Crystal & Symmetry & Theory & Remark & Result \\
\hline
Y2MnO4(AsO4) & I-4m2 & r2SCAN+U and HSE06 & signs depend on the cell's orientation & piezoelectric strain coefficient (d15) -1.4 pC/N; piezoelectric strain coefficient (d31) 2.6 pC/N \\
half-Heusler YPdSb & F-43m & r²SCAN & signs depend on the cell's orientation & piezoelectric strain coefficient (d14) 6.6 pC/N \\
4H-ZnSe & - & r²SCAN & signs depend on the cell's orientation & piezoelectric strain coefficient (d15) -0.9 pC/N; piezoelectric strain coefficient (d31) -0.3 pC/N; piezoelectric strain coefficient (d33) 0.3 pC/N \\
Gd3Y5O12 & P1 & r2SCAN and HSE06 & signs depend on the cell's orientation & piezoelectric strain coefficient (d31) 0.0 pC/N; piezoelectric strain coefficient (d32) 0.0 pC/N; piezoelectric strain coefficient (d33) 0.1 pC/N; piezoelectric strain coefficient (d34) 0.1 pC/N; piezoelectric strain coefficient (d35) 0.1 pC/N; piezoelectric strain coefficient (d36) 0.0 pC/N \\
CaFe2Si4O12 & C2 & r2SCAN+U and HSE06 & signs depend on the cell's orientation & piezoelectric strain coefficient (d34) -1.1 pC/N; piezoelectric strain coefficient (d36) 2.1 pC/N \\
MnInTaO6 & P42nm & r2SCAN+U and HSE06 & signs depend on the cell's orientation & piezoelectric strain coefficient (d15) -3.4 pC/N; piezoelectric strain coefficient (d31) -0.9 pC/N; piezoelectric strain coefficient (d33) 0.5 pC/N \\
Cd2Ge2As3P & C2 & r2SCAN+rVV10 and r2SCAN & signs depend on the cell's orientation & piezoelectric strain coefficient (d34) -0.2 pC/N; piezoelectric strain coefficient (d36) -2.3 pC/N \\
YBi3Cr4O12 & Pm & r2SCAN+U and HSE06 & signs depend on the cell's orientation & piezoelectric strain coefficient (d31) -0.2 pC/N; piezoelectric strain coefficient (d32) -0.7 pC/N; piezoelectric strain coefficient (d33) 0.0 pC/N; piezoelectric strain coefficient (d35) 0.9 pC/N \\
ZnTiN2 & I-42d & r²SCAN & signs depend on the cell's orientation & piezoelectric strain coefficient (d14) -0.7 pC/N; piezoelectric strain coefficient (d36) -4.0 pC/N \\
CeZrF7 & P21 & r2SCAN+U and HSE06 & signs depend on the cell's orientation & piezoelectric strain coefficient (d14) -1.2 pC/N; piezoelectric strain coefficient (d16) 2.2 pC/N; piezoelectric strain coefficient (d21) -3.7 pC/N; piezoelectric strain coefficient (d22) 7.5 pC/N; piezoelectric strain coefficient (d23) 0.3 pC/N; piezoelectric strain coefficient (d25) -1.9 pC/N \\
Sr4LaO(BO3)3 & Cm & r²SCAN & signs depend on the cell's orientation & piezoelectric strain coefficient (d11) 0.3 pC/N; piezoelectric strain coefficient (d12) 3.6 pC/N; piezoelectric strain coefficient (d13) -3.3 pC/N; piezoelectric strain coefficient (d15) 6.8 pC/N; piezoelectric strain coefficient (d24) 11.0 pC/N; piezoelectric strain coefficient (d26) 8.7 pC/N \\
Fe-langasite Sr3Fe3NbSi2O14 & - & r2SCAN+U and HSE06 & signs depend on the cell's orientation & piezoelectric strain coefficient (d11) -7.8 pC/N; piezoelectric strain coefficient (d14) -3.1 pC/N \\
WO2(TeO3) & Cc & r²SCAN & signs depend on the cell's orientation & piezoelectric strain coefficient (d31) 8.9 pC/N; piezoelectric strain coefficient (d32) -2.5 pC/N; piezoelectric strain coefficient (d33) 17.0 pC/N; piezoelectric strain coefficient (d35) 11.2 pC/N \\
BaAl2GeS6 & P1 & r²SCAN & signs depend on the cell's orientation & piezoelectric strain coefficient (d21) -2.9 pC/N; piezoelectric strain coefficient (d22) 3.5 pC/N; piezoelectric strain coefficient (d23) 0.5 pC/N; piezoelectric strain coefficient (d24) -0.9 pC/N; piezoelectric strain coefficient (d25) 16.1 pC/N; piezoelectric strain coefficient (d26) 2.4 pC/N \\
ZnIn2TeSe3 & P1 & r2SCAN+rVV10 and r2SCAN & signs depend on the cell's orientation & piezoelectric strain coefficient (d21) 0.1 pC/N; piezoelectric strain coefficient (d22) 0.8 pC/N; piezoelectric strain coefficient (d23) -0.9 pC/N; piezoelectric strain coefficient (d24) -3.4 pC/N; piezoelectric strain coefficient (d25) -6.6 pC/N; piezoelectric strain coefficient (d26) 0.7 pC/N \\
Bi2FeTiO6 & P1 & r2SCAN+U and HSE06 & signs depend on the cell's orientation & piezoelectric strain coefficient (d11) 0.7 pC/N; piezoelectric strain coefficient (d12) 17.2 pC/N; piezoelectric strain coefficient (d13) 1.8 pC/N; piezoelectric strain coefficient (d14) 54.7 pC/N; piezoelectric strain coefficient (d15) 127 pC/N; piezoelectric strain coefficient (d16) 126 pC/N \\
Ca2Al2O5 & Ima2 & r²SCAN & signs depend on the cell's orientation & piezoelectric strain coefficient (d15) -4.3 pC/N; piezoelectric strain coefficient (d24) -0.8 pC/N; piezoelectric strain coefficient (d31) -3.9 pC/N; piezoelectric strain coefficient (d32) 0.7 pC/N; piezoelectric strain coefficient (d33) 2.4 pC/N \\
Cu2Ga2Te3S & C2 & r2SCAN+rVV10 and r2SCAN & signs depend on the cell's orientation & piezoelectric strain coefficient (d14) -1.9 pC/N; piezoelectric strain coefficient (d16) 1.9 pC/N; piezoelectric strain coefficient (d21) 1.1 pC/N; piezoelectric strain coefficient (d22) -0.1 pC/N; piezoelectric strain coefficient (d23) 0.1 pC/N; piezoelectric strain coefficient (d25) -2.4 pC/N \\
SiSe & Cmc21 & r2SCAN+rVV10 and r2SCAN & signs depend on the cell's orientation & piezoelectric strain coefficient (d15) -5.7 pC/N; piezoelectric strain coefficient (d24) 3.8 pC/N; piezoelectric strain coefficient (d31) 1.0 pC/N; piezoelectric strain coefficient (d32) -7.1 pC/N; piezoelectric strain coefficient (d33) -4.4 pC/N \\
CdZn2S3 & Cc & r²SCAN & signs depend on the cell's orientation & piezoelectric strain coefficient (d31) -1.5 pC/N; piezoelectric strain coefficient (d32) -1.4 pC/N; piezoelectric strain coefficient (d33) 3.1 pC/N; piezoelectric strain coefficient (d35) 0.4 pC/N \\
Ag2ZnSiTe4 & I-42m & r2SCAN+rVV10 and r2SCAN & signs depend on the cell's orientation & piezoelectric strain coefficient (d14) -1.1 pC/N; piezoelectric strain coefficient (d36) -1.8 pC/N \\
IrSF & P3m1 & r2SCAN+rVV10 and r2SCAN & signs depend on the cell's orientation & piezoelectric strain coefficient (d15) 11.7 pC/N; piezoelectric strain coefficient (d22) 0.1 pC/N; piezoelectric strain coefficient (d31) -1.6 pC/N; piezoelectric strain coefficient (d33) 0.1 pC/N \\
BaAgB3S6 & Cc & r²SCAN & signs depend on the cell's orientation & piezoelectric strain coefficient (d31) -3.5 pC/N; piezoelectric strain coefficient (d32) 0.4 pC/N; piezoelectric strain coefficient (d33) 2.7 pC/N; piezoelectric strain coefficient (d35) 3.5 pC/N \\
RbCu2TaSe4 & Ama2 & r2SCAN+rVV10 and r2SCAN & signs depend on the cell's orientation & piezoelectric strain coefficient (d15) 14.8 pC/N; piezoelectric strain coefficient (d24) 1.3 pC/N; piezoelectric strain coefficient (d31) 0.7 pC/N; piezoelectric strain coefficient (d32) -0.7 pC/N; piezoelectric strain coefficient (d33) 1.1 pC/N \\
V4Mo2O13 & P1 & r2SCAN+U and HSE06 & signs depend on the cell's orientation & piezoelectric strain coefficient (d11) 0.6 pC/N; piezoelectric strain coefficient (d12) 0.7 pC/N; piezoelectric strain coefficient (d13) 1.0 pC/N; piezoelectric strain coefficient (d14) -0.6 pC/N; piezoelectric strain coefficient (d15) 4.2 pC/N; piezoelectric strain coefficient (d16) -1.1 pC/N \\
Cs2Se3 & Cmc21 & r2SCAN+rVV10 and r2SCAN & signs depend on the cell's orientation & piezoelectric strain coefficient (d15) 4.9 pC/N; piezoelectric strain coefficient (d24) -4.8 pC/N; piezoelectric strain coefficient (d31) 12.0 pC/N; piezoelectric strain coefficient (d32) -6.1 pC/N; piezoelectric strain coefficient (d33) 1.0 pC/N \\
Mg3Ti2O7 & Cmc21 & r²SCAN & signs depend on the cell's orientation & piezoelectric strain coefficient (d15) 11.5 pC/N; piezoelectric strain coefficient (d24) 55.6 pC/N; piezoelectric strain coefficient (d31) -3.8 pC/N; piezoelectric strain coefficient (d32) 4.3 pC/N; piezoelectric strain coefficient (d33) 7.4 pC/N \\
CdGeN2 & I-42d & r²SCAN & signs depend on the cell's orientation & piezoelectric strain coefficient (d14) 5.3 pC/N; piezoelectric strain coefficient (d36) 5.5 pC/N \\
SnV3O8 & Cm & r2SCAN+U and HSE06 & signs depend on the cell's orientation & piezoelectric strain coefficient (d11) 2.5 pC/N; piezoelectric strain coefficient (d12) -0.2 pC/N; piezoelectric strain coefficient (d13) -1.1 pC/N; piezoelectric strain coefficient (d15) -3.7 pC/N; piezoelectric strain coefficient (d24) 14.0 pC/N; piezoelectric strain coefficient (d26) 35.6 pC/N \\
Bi4Ti3O12 & Cc & r²SCAN & signs depend on the cell's orientation & piezoelectric strain coefficient (d11) -31.0 pC/N; piezoelectric strain coefficient (d12) 8.9 pC/N; piezoelectric strain coefficient (d13) 7.5 pC/N; piezoelectric strain coefficient (d15) 5.3 pC/N; piezoelectric strain coefficient (d24) 172 pC/N; piezoelectric strain coefficient (d26) -45.0 pC/N \\
Te2SO7 & Pmn21 & r2SCAN+rVV10 and r2SCAN & signs depend on the cell's orientation & piezoelectric strain coefficient (d15) -24.6 pC/N; piezoelectric strain coefficient (d24) 16.0 pC/N; piezoelectric strain coefficient (d31) -5.5 pC/N; piezoelectric strain coefficient (d32) 1.3 pC/N; piezoelectric strain coefficient (d33) 36.2 pC/N \\
ZnAl2GeN4 & I-42m & r²SCAN & signs depend on the cell's orientation & piezoelectric strain coefficient (d14) -2.4 pC/N; piezoelectric strain coefficient (d36) -2.7 pC/N \\